- *C2H5 → *C2H4 + *H on NiAl(100) (Al-terminated): r2SCAN+rVV10//rev-vdW-DF2 (remark: not checked against measurements) reaction energy (each species adsorbed separately) -0.39 eV
- In at the coincidence interface of Mo(110) with Si-terminated 3C-SiC(111), one solute atom per 0.84 nm², matched at 6:5 surface cells, rotated by 19.5°, SiC strained by 2.3% and 0.2%: DFT (r2SCAN) (remark: not checked against measurements; an idealized interface, with no sites tried inside the SiC) free-surface segregation energy from a substitutional site in bulk Mo (negative if bound) (solute on the Mo fracture surface) -2.36 eV
- amorphous ZrO2 on amorphous Al2O3, O atom (bonded to 3 Zr at 2.02 to 2.21 Å; 2.3 Å from the defect's centre; 0.7 Å into the amorphous ZrO2 from the interface) at an O vacancy (charge 0; 1.8 Å into the amorphous ZrO2 from the interface) in a stack: HSE06 ΔSCF (remark: atoms' shifts narrowly missed their lab check; one small model of the interface) core-level O 1s binding-energy shift (relative to the same atom without the defect) 0.07 eV
- amorphous-phase In2O3, O atom (bonded to 4 In; 2.83 Å from the defect) at interstitial H (charge -1; as a hydroxyl; nearest metals In at 2.6 Å, In at 2.7 Å, In at 2.9 Å, In at 3.2 Å and In at 3.2 Å): HSE06 on r2SCAN geometries (remark: such values missed their lab check; a learned potential made the glass; metals trap two of the electrons, and in HSE06 such forms are almost never as stable as charge +1; includes a lasting rearrangement of the glass) quadrupole coupling C_Q of ¹⁷O 3.45 MHz
- interstitial O near the interface of amorphous HfO2 on amorphous InGaZnO4, 6.9 Å into the amorphous InGaZnO4 from interface 2, bonded to 1 In + 1 O + 1 Zn at charge 0, bonded to 1 Ga + 3 Zn at charge -2: DFT (r2SCAN) (remark: one site in one model; a metastable level in HSE06; the glass itself may hold the carrier; includes a wider rearrangement of the stack; the same calculation in HSE06 missed its lab check) transition level above valence band of amorphous InGaZnO4 (0/-1) 1.34 eV
- gas-phase reaction MoCl2I2 + HI → MoClI3 + HCl: PBE0-D3(BJ)//ωB97X-D3(BJ) (remark: the same calculation in ωB97M-V missed its lab check on activation energies; part of the path wasn't followed, so the barrier may be higher) activation enthalpy at 298 K (from separated reactants, triplet path) 26.5 kJ/mol
- hydroxylated (001) surface of monoclinic ZrO2 with 7.5 bridging OH groups per nm², surface Zr atom (bonded to 6 O, and to N of the adsorbate; 1.0 Å below the adsorbate-free surface's top heavy atom) beside the adsorbed product of the step O-H* + O-Hf(C5H5)(NMe2)2* → (O)2Hf(C5H5)(NMe2)* + HNMe2 (earlier: HfCp(NMe2)3 binds at O-H and loses NMe2 as HNMe2), coverage 0.93 per nm²: PBEsol ΔSCF on r2SCAN+rVV10 geometries (remark: its lab check passed, but had no case like this; the product may have lower forms; less sure for a transition metal in a compound) core-level Zr 3d5/2 binding-energy shift (relative to the substrate's own line) -0.09 eV
- initially bare amorphous HfO2, then modified (added HF: 0.8 per nm²), recoil ejection of F from the surface, kick along the outward normal to the F atom, which has 1 F-Hf bond to the surface and lies 0.21 Å below the highest atom, 1.19 nm² cell at 0 K: RPBE on r2SCAN geometries (remark: not checked against measurements; a learned potential made the glass) frozen-atom removal energy (to take neutral F far away with every atom frozen) 6.94 eV
- an O vacancy with added N near the interface of amorphous HfO2 on amorphous SiO2, 2.7 Å into the amorphous HfO2 from interface 1: hybrid DFT (HSE06) (remark: one site in one model; a metastable level; the defect moves or rebonds away from this site; includes a wider rearrangement of the stack; this method missed its lab check) transition level above valence band of amorphous HfO2 (+3/+2) 1.78 eV, transition level above valence band of amorphous HfO2 (+2/+1) 1.43 eV
- MoCl4 adsorbed on Si-terminated tetragonal MoSi2(112) precovered with 4.0 N(CH3)2 per nm², 1.24 nm² cell: rev-vdW-DF2 (remark: this method missed its lab check on clean surfaces; the surface itself rearranges; a bond is so stretched that an adsorbate may be little more than its pieces; the layer rearranges into a higher form than its reference, and a lower one may exist; an adsorbed state may be short-lived; it may split as it lands) change in adsorption energy from the clean surface (positive if weaker) 2.10 eV
- amorphous phase of In-Ga-Zn-O with 1:2:1 cation stoichiometry, O atom (bonded to 2 Ga and 1 Zn; 2.85 Å from the defect) at an O vacancy (charge +2; the missing O was bonded to 1 In and 3 Ga; nearest metals In at 2.0 Å, Ga at 2.3 Å, Ga at 2.3 Å, Ga at 2.6 Å and Ga at 3.4 Å): DFT (r2SCAN) (remark: not checked against measurements; a learned potential made the glass; includes a lasting rearrangement of the glass; without the cell's charged background, about 0.2 eV higher per unit of positive charge; with the core hole its sign may differ) initial-state O 1s binding-energy shift (relative to its element's mean in the defect-free film) 0.45 eV, initial-state O 1s binding-energy shift (relative to the same atom without the defect) -0.01 eV
- lithium at the Σ9 (114)[1-10] symmetric tilt grain boundary in bcc molybdenum, one solute atom per 0.84 nm²: DFT (r2SCAN) (remark: not checked against measurements) free-surface segregation energy from a substitutional site in bulk Mo (negative if bound) (solute left where the cleavage finds it) -1.87 eV
- ZnInGaO4 [R3m], La on Ga's site: DD-RSH-CAM (remark: the carriers may be the host's own; a charge may not be stable) highest stable charge 2 e
- adsorbed CH3CH2CH3 on Rh(100): r2SCAN+rVV10//rev-vdW-DF2 (remark: the same calculation in rev-vdW-DF2 missed its lab check on binding energies) harmonic free energy of adsorption at 10 Pa (200 °C) 0.46 eV, harmonic free energy of adsorption at 10 Pa (300 °C) 0.68 eV, harmonic free energy of adsorption at 10 Pa (400 °C) 0.89 eV
- aqueous [WO(H2PO4)(OH)2(H2O)2], distorted octahedral, doublet, ligand bound by 1 phosphoryl O, protonated at phosphoryl O ×2; ligand, in any protonation state: phosphate: B3LYP-D4/C-PCM with no outer waters bond length from W to the ligand's phosphoryl O 2.066 Å, bond length from W to oxo 1.719 Å, shortest bond length from W to hydroxide 1.952 Å, longest bond length from W to hydroxide 1.964 Å, shortest bond length from W to water 2.194 Å, longest bond length from W to water 2.334 Å
- α-quartz SiO2, (Ge_Si–V_O) defect complex, net spin 0 μB at charge +2 and 1 μB at charge +1: hybrid DFT (HSE06) (remark: one charge is never the lowest (negative U); an unsure charge correction; such energies were too low in their lab check) vertical emission energy if radiative (electron capture at charge +2) 2.44 eV, vertical photoionization energy (electron release from charge +1) 7.64 eV, vertical emission energy if radiative (hole capture at charge +1) 0.18 eV, vertical photoionization energy (hole release from charge +2) 5.39 eV
- gas-phase oxidative addition IrCp + H2O → IrHCp(OH): CCSD(T)//ωB97X-D3(BJ) (remark: the same calculation in ωB97M-V missed its lab check on transition metals' reaction enthalpies; strong spin-orbit coupling is left out) reaction enthalpy at 298 K -286.2 kJ/mol
- borosilicate glass with four B to 15 Si (modelled as Si30B8O72), reaction B-O + HCl → B-Cl + H-O of one molecule with one B-O bond, at one 1.37 Å bond picked for a low product, with the attacked B bonded to 3 O, and the leaving O to 2 B at an angle of 130° to the bond: rev-vdW-DF2 on r2SCAN+rVV10 geometries (remark: the same calculation in r2SCAN+rVV10 missed its lab check on reaction energies; the glass is a bond-switching model) reaction energy (from the free gas and the empty glass, negative if favourable) -0.43 eV
- Si2N2O [Cmc21], C on N's site next to O on N's site, charge +1, spin 1/2, about C1 symmetry, nucleus: O with 3 Si at 1.76 to 1.80 Å, part of the defect, 2.8 Å from the atom with the most spin: hybrid DFT (HSE06) principal ¹⁷O hyperfine value (smallest in size) 1.48 MHz, principal ¹⁷O hyperfine value (middle in size) 1.75 MHz, principal ¹⁷O hyperfine value (largest in size) 2.14 MHz, core-polarization part of the isotropic ¹⁷O hyperfine coupling -0.09 MHz
- the aqueous cleavage of the Ga-N bond of Ga(OH)F(H2O)-NHGa(OH)2(H2O) (a cluster model of GaN) by acid hydrolysis with H3O⁺, 3 further explicit waters, etchant at 1 mol/L, hydrolysis: PBE0-D3(BJ)/SMD//B3LYP-D4 (remark: this method missed its lab check; the metal has fewer neighbors than in many solids, so may react far more easily than its film; the metal may hold too few waters; ωB97M-V's barriers on metals are below measured ones; forms with a further bridge, which can be much lower, were left out) Gibbs energy barrier at 25 °C (largest rise from the reactants or any minimum reached first) 61.0 kJ/mol, log10 of the Eyring rate per bond in s⁻¹ (25 °C, 1 mol/L of etchant) 2.1
- Si DB backed by three O atoms near the Si0.5Ge0.5(001)/SiO2 interface, Si0.5Ge0.5 strained to Si, 3.6 Å into the amorphous SiO2 from interface 2, total charge 0, reaction: Si-H + NH3 → Si-NH2 + H2: r2SCAN+rVV10 (remark: one path at one site in one model; the reactants have a lower arrangement; not checked against measurements) forward barrier 1.38 eV
- vitreous SnO2, one Ar atom, at one cell's bottleneck, in a ring of 5 Sn and 5 O atoms, centred 1.1 Å from the nearest atom of the undisturbed glass, closest contact Ar to O 2.54 Å: r2SCAN on r2SCAN+rVV10 geometries (remark: not checked against measurements; a learned potential made the glass; bonds of the glass change; a lower path may be missing) barrier to permeation (highest point of the easiest path through the glass, relative to the free gas) 5.33 eV, barrier to diffusion (highest point of the easiest path through the glass, relative to the lowest site) 3.15 eV
- excess Ni atom dissolved in porous OSG (SiCOH) at two methyl groups per three Si, charge 0, mean over cells: DFT (r2SCAN) (remark: the glass is a bond-switching model; a saddle is unconfirmed) Bader charge of Ni (at the transition state of migration) 0.35 e, net spin moment (at the transition state of migration) 0.0 μB, distance from Ni to its nearest atom (at the transition state of migration) 1.47 Å, strain energy of the glass (at the transition state of migration) 3.72 eV
- silicon (001) with a three-layer germanium overlayer and a clean (2×1) surface, reaction SiH4(g) → SiH3* + H* (dissociative adsorption) at the two atoms of one dimer (bare Ge and bare Ge), 2.36 nm² cell: r2SCAN+rVV10 zero-point correction to the activation barrier (from the adsorbed state) -0.04 eV, zero-point correction to the transition-state energy (relative to the separated reactants) -0.02 eV, zero-point correction to the adsorption energy before reaction 0.02 eV, zero-point correction to the reaction energy (from the separated reactants to the product) 0.04 eV
- AlN, (Be_Al–Hf_Al) defect complex, charge -1, spin 1/2, about C1 symmetry, nucleus: Al with 4 N at 1.87 to 1.90 Å, 5.36 Å from the atom with the most spin: DD-PBE0 on HSE06 geometries (remark: the isotropic part lacks core polarization) isotropic ²⁷Al hyperfine coupling a 18.4 MHz, axial ²⁷Al hyperfine coupling b (A∥ = a + 2b) 0.92 MHz
- HBr on hydroxylated α-Al2O3 (1-102) with 4.1 on-top OH and 4.1 bridging OH groups per nm², coverage 0.82 per nm², intact: rev-vdW-DF2//r2SCAN+rVV10 (remark: not checked against measurements; at best metastable, as a reacted form is lower in r2SCAN+rVV10) adsorption energy (negative if bound) -0.31 eV
- gaseous N,N'-dimethylacetamidine (HMe-amd), C atom (bonded to 3 H and C), isolated molecule: CCSD(T) with a fixed core hole on r2SCAN+rVV10 geometries core-level C 1s binding-energy shift (relative to C bonded to 4 H in gaseous CH4) 0.13 eV
- bare Ru(0001), surface Ru atom (bonded to 9 Ru, and to C and Ru of the adsorbate; level with the adsorbate-free surface's top heavy atom) beside reacted Ru(EtCp)2 (rearranged), coverage 0.99 per nm²: r2SCAN+rVV10 (remark: other products may be lower) shortest bond length Ru-Ru 2.58 Å, longest bond length Ru-Ru 2.78 Å, bond length Ru-C (to the adsorbate) 2.15 Å, bond length Ru-Ru (to the adsorbate) 2.64 Å
- amorphous phase of In-Ga-Zn-O with 1:3:2 cation stoichiometry, O atom (bonded to 1 In, 1 Ga and 2 Zn; 3.81 Å from the defect) at an O vacancy holding two H (charge +2; as one H on metal and a hydroxyl; the missing O was bonded to 2 Ga and 2 Zn; nearest metals Zn at 1.5 Å, Ga at 1.9 Å, Zn at 2.2 Å, Ga at 2.3 Å and Ga at 3.3 Å): DFT (r2SCAN) (remark: not checked against measurements; a learned potential made the glass; without the cell's charged background, about 0.2 eV higher per unit of positive charge; with the core hole its sign may differ) initial-state O 1s binding-energy shift (relative to its element's mean in the defect-free film) 0.15 eV, initial-state O 1s binding-energy shift (relative to the same atom without the defect) 0.14 eV
- an N vacancy with added H near the interface of Si3N4 on the polar faces of Al0.25Ga0.75N, 1.4 Å into the Al0.25Ga0.75N from interface 1, the metal face, (0001), of Al0.25Ga0.75N against Si3N4: hybrid DFT (HSE06) (remark: one site in one model; one charge is only metastable; this method missed its lab check) transition level above valence band of Al0.25Ga0.75N (0/-1) 4.12 eV, transition level above valence band of Al0.25Ga0.75N (-1/-2) 4.41 eV
- bixbyite Y2O3, (Hf_Y–N_O) defect complex, charge -1, C1 symmetry, local vibrational mode: the only one, mainly a stretch of Hf-N: RPBE at r2SCAN's lattice (remark: its lab check passed, but had no case like this) harmonic wavenumber 713 cm-1
- β-Ga2O3 [C2/m, no. 12], (Fe_Ga–S_O) defect complex, in its lowest form at each charge: DD-r2SCAN (remark: not checked against measurements) relaxation volume (charge +2, Fermi level at the valence band top) 12.1 Å³, relaxation volume (charge +2, Fermi level at the conduction band bottom) 26.5 Å³